Computed values

At the r2SCAN+rVV10//rev-vdW-DF2 level, atomic B adlayer on Rh(100) (1.16 nm² cell) (remark: the surface itself rearranges; the thin slab's top layer has slid) shows a mean energy of formation per adsorbate from BH3(g) and H2(g) at 13.8 per nm² of -2.09 eV.
According to HSE06, an N dangling bond (backed by two Si) with added H near the interface of Si3N4 on the polar faces of GaN (4.6 Å into the amorphous Si3N4 from interface 2, the N face, (000-1), of GaN against Si3N4) (remark: one site in one model; a lower structure may be missing; a form with H as a separate proton is probably lower; not checked against measurements) has an E_b(H) at constant q = 0 (vs. free H atom, E_b > 0 means bound) of 4.75 eV.
At the ωB97M-V//r2SCAN+rVV10 with a CCSD(T) cluster correction level, the reaction O-H* + O-NbCl4* → (O)2NbCl3* + HCl (later ligand exchange; following O-H* + NbCl5 → O-NbCl4* + HCl; the grafted Nb is bonded to one O and one OH of the surface) on amorphous SiO2 with 4.1 OH/nm² (1.45 nm² cell) (remark: not checked against measurements; one patch of a glass that a learned potential made) shows a ΔE to the non-interacting products (reaction energy) of 0.76 eV, an E_rxn, adsorbed final state, no desorption of 0.41 eV and a ΔE_des of the gaseous product of 0.35 eV.
According to r2SCAN+rVV10, the reaction 1/2 I2(g) → I(surface) on initially unpassivated aluminum (100) surface with iodine adsorbed to an areal density of 9.4 atoms/nm² (1.27 nm² cell) (remark: this method missed its lab check; a rebuilt layer, which a real surface needn't reach) has a cumulative average reaction energy up to this coverage, starting from zero of -1.45 eV and a mean differential reaction energy over the coverage step from 6.3 per nm² to this coverage of -1.18 eV.
According to rev-vdW-DF2, an ordered monolayer of the phosphonic acid C6H2F5O3P (R-PO(OH)2 → RPO3H* + H*, R = pentafluorophenyl, H* on a surface anion) on bare wurtzite ZnO(10-10) (3.98 molecules per nm², 2 per cell) (remark: not checked against measurements; protons moved, so the layer isn't quite the equation's product) has a monolayer formation energy per molecule from the uncoated substrate and the vapor (negative values favorable) of -3.20 eV and a monolayer formation energy per unit area from the uncoated surface and the gas (negative if favourable) of -12.7 eV/nm².
At the r2SCAN on HSE06 geometries level, the barium-tungsten pair (Ba_Hf–W_Hf) in monoclinic hafnium oxide in P2_1/c (charge +1, spin 1/2, about C1 symmetry, nucleus: Ba with 8 O at 2.41 to 3.27 Å, part of the defect, 4.43 Å from the atom with the most spin) (remark: a lower, rearranged state exists) shows a Ba-137 NQCC of -117 MHz and a spin density integrated over the atom's Voronoi cell of 0.023 electrons.
At the PBEsol ΔSCF on r2SCAN geometries level, the arsenic-beryllium pair (As_C–Be_C) in cubic diamond (carbon) (charge +1, atom: Be with 6 C at 1.64 to 1.95 Å and 1 As at 1.97 Å, part of the defect) (remark: such values missed their lab check, which had only other elements; one k-point can split like atoms by about 0.3 eV) shows a Be 1s BE shift referenced to the beryllium-on-carbon defect with charge -2 of 7.63 eV.
At the r2SCAN with semicore states level, an O atom (bonded to 4 In at 2.11 to 2.33 Å) in amorphous form of In2O3 (defect-free, quenched sample 6) (remark: such values missed their lab check; a learned potential made the glass) shows a nuclear quadrupole coupling constant C_Q of ¹⁷O of 1.73 MHz.
According to PBEsol, potassium tantalate in Pm-3m (cubic perovskite structure, in tension along [111], other stresses relaxed) (remark: past the first instability in r2SCAN) has a tensile Cauchy stress σ at a strain of 45% of 72.2 GPa, a tensile Cauchy stress σ at a strain of 47.5% of 72.6 GPa, a tensile Cauchy stress σ at a strain of 50% of 72.4 GPa, a tensile Cauchy stress σ at a strain of 52.5% of 72.6 GPa, a tensile Cauchy stress σ at a strain of 55% of 72.0 GPa and a tensile Cauchy stress σ at a strain of 57.5% of 71.2 GPa.
According to RPBE//rev-vdW-DF2, the reaction Al(iPr-amd)(CH3)* → Al(iPr-amd)* + CH3* on Al-terminated Ni2Al3(10-11) (iPr-amd: N,N'-diisopropylacetamidinate) (remark: a much lower path may exist; the top lies below the separated reactants or products) has an energy barrier for the surface reaction from the adsorbed initial state of 0.28 eV.
According to r2SCAN+rVV10, Ce-doped polar orthorhombic ZrO2 (Pca2₁) with Ce on 6.25% of cation sites ((001) film at +2% biaxial strain, one quasi-random Zr30Ce2O64 cell) has a mean interatomic distance from Ce to its bonded neighbors of 2.282 angstrom.
At the RPBE on r2SCAN geometries level, iron diffusion by exchange with a vacancy in hafnium carbide in Fm-3m (on C's site, paired with a vacancy of C, rich limits set by the pure elements or spontaneous vacancies, ignoring other compounds) (remark: the same calculation in r2SCAN missed its lab check; diffusion in real samples may be far faster) shows a diffusion activation energy at the equilibrium vacancy concentration under Hf-rich conditions of 2.13 eV and a diffusion activation energy at the equilibrium vacancy concentration under C-rich conditions of 3.25 eV.
According to RPBE + harmonic transition-state theory on rescaled r2SCAN geometries and vibrations, migration of the bromine interstitial in tungsten mononitride in Pm-3m (at rest Br takes a site of N and pushes that atom out) (remark: not checked against measurements; the lowest interstitial has a host atom off its site, which may take a high barrier to reach; in the undisturbed crystal it would dissolve less, bind to vacancies much more strongly and perhaps move faster; the small cell strains the interstitial, raising its energy; one saddle of the network is mostly a move of host atoms, with an assumed prefactor; a lower path may have been missed; most of the impurity would be trapped at vacancies, so a measured diffusivity would be lower) has a log10 of the diffusion coefficient in m²/s at 100 °C of -70.7, a log10 of the diffusion coefficient in m²/s at 400 °C of -42.9, a log10 of the diffusion coefficient in m²/s at 800 °C of -30.0, an activation energy for diffusion from the Arrhenius slope at 400 °C of 4.62 eV and a log10 of the diffusion pre-exponential factor D_0 (m²/s) at 400 °C of -8.3.
At the DD-PBE0 on HSE06 geometries level, the fluorine-yttrium pair (F_O–Y_Hf) in HZO in Pc (polar orthorhombic phase, Hf and Zr in alternate (001) planes, charge -1, spin 1/2, on the O site with 1 Hf and 2 Zr at a mean 2.11 Å, about C1 symmetry, nucleus: Zr with 6 O at 2.11 to 2.39 Å and 1 F at 2.18 Å, with the most spin) (remark: this charge is never the stable one) shows a spin density integrated over the atom's Voronoi cell of 0.425 electrons.
According to r2SCAN, O interstitial (O_i) near the interface, o-Hf0.5Zr0.5O2(100) on a-SiO2 (0.2 Å into the orthorhombic Hf0.5Zr0.5O2 from interface 1, bonded to 1 Hf + 2 Zr at charge +1, bonded to 1 Hf + 2 Zr at charge -2) (remark: one site in one model; shallow levels aren't counted; the defect moves or rebonds away from this site) has a lowest-energy charge state with the Fermi level at the valence-band maximum of orthorhombic Hf0.5Zr0.5O2 of 1 e and a q_stable at E_F = E_CBM of orthorhombic Hf0.5Zr0.5O2 of -2 e.
At the rev-vdW-DF2 level, an ordered monolayer of the phosphonic acid C6H6F9O3P (R-PO(OH)2 → RPO3H* + H*, R = 1H,1H,2H,2H-perfluorohexyl, H* on a surface anion) on bare (10-10)-oriented AlN surface (2.59 molecules per nm², 2 per cell) (remark: this kind of calculation missed its lab check; protons moved, so the layer isn't quite the equation's product) shows a monolayer height, measured from the uncoated surface's highest atom to the molecules' highest atom with H omitted of 8.1 angstrom.